First-principles data

SrMgGe3(001) [Cmcm, #63], 8.1 Å film by r2SCAN+rVV10 => E_vac − E_F 4.02 eV
Ta2CoSi2(100) [C2/m, #12], 8.4 Å film by hybrid DFT (HSE06) => E_vac − E_F 4.22 eV